First-principles data

derived from a calculation of effective masses (r2SCAN on HSE06+D3's structure, without spin-orbit coupling) predicts that orthorhombic Hg₃Se₂Br₂ in Pmc2₁ has an average in-plane hole effective mass (r2SCAN) of 0.32 m₀.
derived from a calculation of effective masses (r2SCAN on HSE06+D3's structure, without spin-orbit coupling) gives orthorhombic ThGeTe₄ in Cmc2₁ an average in-plane hole effective mass (r2SCAN) of 1.22 m₀.
derived from a calculation of effective masses (r2SCAN on HSE06+D3's structure, without spin-orbit coupling) predicts that 1T-HfS₂ in P3̄m1 has an average in-plane hole effective mass (r2SCAN) of 2.47 m₀.
derived from a calculation of effective masses (r2SCAN on HSE06+D3's structure, without spin-orbit coupling) predicts that monoclinic ordered Sn₀.₅Ge₀.₅I₂ in Pm has an average in-plane hole effective mass (r2SCAN) of 0.48 m₀.
derived from a calculation of effective masses (r2SCAN on HSE06+D3's structure, without spin-orbit coupling) predicts that KSbI4 in C2/m has an average in-plane hole effective mass (r2SCAN) of 0.72 m₀.
derived from a calculation of effective masses (r2SCAN on HSE06+D3's structure, without spin-orbit coupling) predicts that orthorhombic HfSiTe₄ in Cmc2₁ has an average in-plane hole effective mass (r2SCAN) of 0.60 m₀.
derived from a calculation of effective masses (r2SCAN on HSE06+D3's structure, without spin-orbit coupling) gives CuI in C2/m an average in-plane hole effective mass (r2SCAN) of 0.62 m₀.
derived from a calculation of effective masses (r2SCAN on HSE06+D3's structure, without spin-orbit coupling) gives rhombohedral Sn₂SeBr₂ in R3̄m an average in-plane hole effective mass (r2SCAN) of 0.37 m₀.
derived from a calculation of effective masses (r2SCAN on HSE06+D3's structure, without spin-orbit coupling) gives monoclinic InSb₂Se₄Br in C2/m an average in-plane hole effective mass (r2SCAN) of 0.47 m₀.
derived from a calculation of effective masses (r2SCAN on HSE06+D3's structure, without spin-orbit coupling) gives rhombohedral AlSiS in R3̄m an average in-plane hole effective mass (r2SCAN) of 0.30 m₀.
derived from a calculation of effective masses (r2SCAN on HSE06+D3's structure, without spin-orbit coupling) gives TlOH in Cmc21 an average in-plane hole effective mass (r2SCAN) of 0.63 m₀.
derived from a calculation of effective masses (r2SCAN on HSE06+D3's structure, without spin-orbit coupling) gives AlHS in P3m1 an average in-plane hole effective mass (r2SCAN) of 3.36 m₀.
derived from a calculation of effective masses (r2SCAN on HSE06+D3's structure, without spin-orbit coupling) predicts that hexagonal WMo₂Te₆ in P6̄m2 has an average in-plane hole effective mass (r2SCAN) of 1.16 m₀.